Computed values

SnO(SO4) (Pnma), gap: HSE06, wavelength: 589, thickness: 500 by r²SCAN with independent particles and HSE06's gap, at long wavelengths -> long-wave refractive index by independent particles 1.68, long-wave birefringence by independent particles 0.039
Gd8Si4O19 (P1), gap: HSE06, wavelength: 589, thickness: 500 by r²SCAN with independent particles and HSE06's gap, at long wavelengths -> long-wave refractive index by independent particles 1.90, long-wave birefringence by independent particles 0.036
LiBC (P63/mmc), gap: HSE06, wavelength: 589, thickness: 500 by r²SCAN with independent particles and HSE06's gap, at long wavelengths -> long-wave refractive index by independent particles 3.05, long-wave birefringence by independent particles 0.459
B2SeS (R3m), gap: HSE06, wavelength: 589, thickness: 500 by r²SCAN with independent particles and HSE06's gap, at long wavelengths -> long-wave refractive index by independent particles 2.52, long-wave birefringence by independent particles 0.409
Li15CuNi4(PO4)8 (P1), gap: HSE06, wavelength: 589, thickness: 500 by r²SCAN+U with independent particles and HSE06's gap, at long wavelengths -> long-wave refractive index by independent particles 1.60, long-wave birefringence by independent particles 0.021
Tl3Y5O12 (R-3), gap: HSE06, wavelength: 589, thickness: 500 by r²SCAN with independent particles and HSE06's gap, at long wavelengths -> long-wave refractive index by independent particles 2.06, long-wave birefringence by independent particles 0.031
CoGeTeO6 (P42nm), gap: HSE06, wavelength: 589, thickness: 500 by r²SCAN+U with independent particles and HSE06's gap, at long wavelengths -> long-wave refractive index by independent particles 2.06, long-wave birefringence by independent particles 0.096
H2SiCO (Cmc21), gap: G0W0, wavelength: 193, thickness: 500 by r²SCAN+rVV10 with independent particles and G0W0's gap, at long wavelengths -> long-wave refractive index by independent particles 1.64, long-wave birefringence by independent particles 0.072